DFT results

With DFT (PBEsol), we obtain for the (11-25) twin boundary in WC-type TaN (remark: not checked against measurements) a work of separation of 4.23 J/m².

Calculations on the Σ5 (310)[001] symmetric tilt grain boundary in β-Sn with DFT (r2SCAN) (remark: not checked against measurements; r2SCAN puts another bulk phase lower; a lower structure may exist; the work of separation may be too high; may not be converged; may depend on the cell's size; the boundary is a wide layer) yield a work of separation of 0.75 J/m².

With DFT (PBEsol), we obtain for the fcc Al Σ33(441)/[1-10] symmetric tilt boundary (remark: not checked against measurements) a work of separation of 1.78 J/m².

Calculations on CsCl-type RuAl(110) / 3.2 C atoms nm⁻² / CsCl-type RuAl(110) (bottom-to-top order, close-packed directions parallel) with DFT (PBEsol) (remark: the same calculation in r2SCAN missed its lab check; an idealized interface; a lower structure may exist) yield a separation energy per unit area at the weakest plane of 4.53 J/m².

With RPBE, we obtain for the C11b-phase MoSi2 bicrystal boundary of symmetric tilt type, with grain boundary plane (338) and rotation axis [1-10] (remark: not checked against measurements) a work of separation of 2.61 J/m².

With DFT (r2SCAN), we obtain for the Σ13 (320)[001] symmetric tilt grain boundary in fluorite NiSi2 (remark: not checked against measurements; the cut leaves faces that lie above the crystal's plain ones) a work of separation of 1.84 J/m².

With DFT (PBEsol), we obtain for the θ-CuAl2(110)/C (8.2 nm⁻²)/θ-CuAl2(110) junction with Al termination below and Al2 termination above (bottom-to-top order, close-packed directions parallel) (remark: the same calculation in r2SCAN missed its lab check; an idealized interface; the parted faces rebuild; a lower structure may exist) a separation energy per unit area at the weakest plane of 2.29 J/m².

With DFT (PBEsol), we obtain for 45.6 O/nm² at the interface of two hcp Ru(0001) crystals (bottom-to-top order, close-packed directions parallel) (remark: the same calculation in r2SCAN missed its lab check; an idealized interface; the parted faces rebuild; a lower structure may exist) a separation energy per unit area at the weakest plane of 0.51 J/m².

Calculations on the (30-32)[1-210] symmetric tilt grain boundary in AlB2-type TiB2 with DFT (r2SCAN) (remark: not checked against measurements; the cut leaves faces that lie above the crystal's plain ones) yield a work of separation of 6.52 J/m².

With DFT (r2SCAN), we obtain for the FCC Ir grain boundary (Σ9, asymmetric tilt, axis [1-10], planes (771)/(-5-57)) (remark: not checked against measurements; may depend on the cell's size) a work of separation of 4.47 J/m².

Calculations on the Σ9 (111)/(-1-15)[1-10] asymmetric tilt grain boundary in diamond-cubic C with DFT (r2SCAN) (remark: not checked against measurements; the boundary was relaxed in a higher electronic state) yield a work of separation of 7.35 J/m².

Calculations on the (40-41) twin boundary in WC-type MoP with DFT (PBEsol) (remark: not checked against measurements; the cut leaves faces that lie above the crystal's plain ones) yield a work of separation of 3.76 J/m².